First-principles data

According to r²SCAN ΔSCF on r²SCAN+rVV10 geometries, a surface Hf atom (bonded to H and 6 O; 0.8 Å below the adsorbate-free surface's top heavy atom) beside reacted SiH4 (split into SiH3 (on O) and H (on Hf)) on clean monoclinic HfO₂(1̄11) slab (adsorption density 0.76 nm⁻²) (remark: its lab check passed, but had no case like this; its calibration, in a metal, may not carry over; other products may be lower; less sure for a transition metal in a compound) has a Hf 4f7/2 binding energy (referenced to the vacuum level of the adsorbate-free surface, calibrated to one measured line) of 21.12 eV.